Calculated properties

r²SCAN+D3(BJ) predicts that Ca₂CdSnN (P4/mmm) has a density of states within about 0.2 eV of the Fermi level of 0.533 states/eV per atom.